DFT results

compound, case, functional, "E_kin,⊥(SiHO) at t = 7.86 fs [eV]", "E_kin,⊥(SiHO) at t = 16.75 fs [eV]", "E_kin,⊥(SiHO) at t = 28.75 fs [eV]", "E_kin,⊥(SiHO) at t = 43.75 fs [eV]", "E_kin,⊥(SiHO) at t = 63.25 fs [eV]", "E_kin,⊥(SiHO) at t = 88.75 fs [eV]"
"Si₀.₅Ge₀.₅ (100) (2×1) dimer-reconstructed surface, one H per dimer atom, with 3.3 extra O/nm²", "recoil ejection of SiHO from the surface, SiHO (bridging ligands included) given a 11.79 eV kick normal to and out of the surface, 1 Si-Ge, 1 Si-O and 1 O-Si bonds to the surface, Si lying 1.36 Å below the top atom, 1.22 nm² lateral cell, 0 K, one MD run", r2SCAN molecular dynamics, 9.03, 5.57, 3.17, 1.94, 1.15, 0.75